{"formula": "cleavage of the Si–C bond in SiF3-CH3, a molecular model of low-k organosilicate glass, by aqueous HF", "case": "1 further explicit water, etchant at 1 mol/L, associative path", "xc": "DLPNO-CCSD(T)/CBS//B3LYP-D4 plus ωB97M-V/SMD solvation", "remark": "this method missed its lab check; in ωB97M-V/SMD it lies below a neighboring minimum, so is no barrier from that side", "relative Gibbs energy of TS1 (Si-F bond forming and H transfer, 25 °C, separated reactants taken as zero) [kJ mol⁻¹]": 57.9}
{"formula": "the gas-phase dissociative electron attachment e⁻ + AlHBr → AlBr + H⁻", "xc": "CCSD(T)//ωB97X-D3(BJ)", "remark": "not checked against measurements", "thermodynamic threshold energy at 0 K [eV]": 0.78}
{"formula": "gaseous Sb(CF3)⁻", "case": "doublet, anion of: (trifluoromethyl)antimony", "xc": "ωB97X-D3(BJ)", "zero point energy (ZPE) [eV]": 0.335, "lowest harmonic vibrational frequency [1/cm]": 109, "highest normal-mode frequency (harmonic) [1/cm]": 1108}
{"formula": "surface-bound cyclohexa-1,3-diene on the (110) facet of Mo", "case": "chd: 1,3-cyclohexadiene", "xc": "rev-vdW-DF2", "ΔZPE of adsorption [eV]": -0.1, "q_Bader(ads) [e]": -1.02, "adsorption-induced work function shift Δφ for a surface area of 1.12 nm² per adsorbate [eV]": -0.84, "maximum harmonic vibrational wavenumber of the adsorbate [1/cm]": 2948}
{"formula": "gas-phase ion-pair formation e⁻ + BBr3(PMe3) → BBr2(PMe3)⁺ + Br⁻ + e⁻", "xc": "PBE0-D3(BJ)//ωB97X-D3(BJ)", "remark": "not checked against measurements", "thermodynamic threshold energy at 0 K [eV]": 6.13}
{"formula": "unpassivated germanium (100) in the p(2×2) tilted-dimer structure", "case": "C atom (bonded to 3 H and C) of intact adsorbed EtOH, surface coverage 0.78 nm⁻²", "xc": "r²SCAN on r²SCAN+rVV10 geometries", "initial-state Bader charge of C (no core hole) [e]": 0.07, "atoms-in-molecules (AIM) charge on C with the core vacancy present and its charge counted [e]": -1.14, "number of electrons gained by the adsorbate on core-hole formation from Bader analysis, which overestimates the charge transfer": 0.15}
{"formula": "amorphous Ga2O3", "case": "O atom (bonded to 3 Ga; 2.40 Å from the defect) at an O vacancy (charge +2; the missing O was bonded to 3 Ga; nearest metals Ga at 1.9 Å, Ga at 2.0 Å, Ga at 2.1 Å, Ga at 2.7 Å and Ga at 2.9 Å)", "xc": "r2SCAN meta-GGA", "remark": "such values missed their lab check; a learned potential made the glass", "C_Q(¹⁷O) [MHz]": 6.99, "quadrupolar asymmetry parameter ηQ": 0.50}
{"formula": "hydroxylated α-cristobalite SiO2(101) (single silanols, 4.9 OH/nm²)", "case": "band of the rock of CH3 bonded to Si (the 3rd highest in wavenumber of 4 such; one mode per cell) at the reacting site after the step O-H* + SiMe3Cl → O-SiMe2Cl* + CH4, simulation cell of 1.6 nm²", "xc": "rev-vdW-DF2", "remark": "such values missed their lab check in r2SCAN+rVV10; the product may have lower forms", "vibrational frequency in the harmonic approximation [1/cm]": 736}
{"formula": "anatase TiO2 co-doped with 1 V on Ti and 1 N on O sites per 8 formula units", "case": "most stable configuration found, fully relaxed cell, monoclinic Cm, parent anatase axes with a ≤ b, monodomain, constant strain, T = 0 K", "xc": "r²SCAN+rVV10 with PBEsol's Born charges and ε∞", "remark": "this method missed its lab check", "large-signal εr (E ∥ b, ±1 MV/cm)": 53.3, "change in b-axis polarization from 0 to 1 MV/cm, for the stiffer sign of the field [μC/cm²]": 4.53, "stored energy density at 1 MV/cm along the b axis for the stiffer field polarity [J/cm³]": 2.23, "field-induced polarization at 1 MV/cm along b in the softer sense [μC/cm²]": 4.72, "volumetric capacitive energy density at 1 MV cm⁻¹ along b, for the field sign giving the larger induced polarization [J/cm³]": 2.36}
{"formula": "gas-phase reaction Al(CH3CH(CH2)CH3)2F → Al(CH3CH(CH2)CH3)(CH3)F + CH3CHCH2", "xc": "rev-vdW-DF2//PBE0-D3(BJ)", "remark": "the same calculation in ωB97M-V missed its lab check on main-group barriers", "activation enthalpy of an individual reaction step at 298 K [kJ mol⁻¹]": 129.8}
{"formula": "amorphous sp² network of BN", "case": "one HCl molecule, at rest in the lowest-energy site of one cell, centered 3.25 Å from the nearest atom of the pristine glass, shortest contact H–N 2.16 Å", "xc": "r²SCAN+rVV10", "remark": "the glass is a bond-switching model; for the intact gas, which may also react with the glass", "ω_harm of the guest (highest mode, fixed host) [1/cm]": 2550, "2nd highest harmonic vibrational wavenumber of the guest in the rigid glass [1/cm]": 510, "harmonic vibrational frequency of the guest's 3rd highest mode with the glass atoms frozen [1/cm]": 430, "4th highest guest harmonic frequency in the frozen-host approximation [1/cm]": 100, "5th highest guest harmonic frequency in the frozen-host approximation [1/cm]": 60, "6th highest guest harmonic frequency in the frozen-host approximation [1/cm]": 60}
{"formula": "rutile SnO2", "case": "Li_Sn, q = -3, defect density 1×10²⁰ cm⁻³, without phonon-carrier scattering, orientational average", "xc": "PBEsol (partly with r²SCAN force constants) + T-matrix and Boltzmann transport", "remark": "the same calculation in r2SCAN missed its lab check on dopants that give free carriers", "lattice thermal conductivity at 300 K with defect scattering from the mass difference only [W/mK]": 32.6}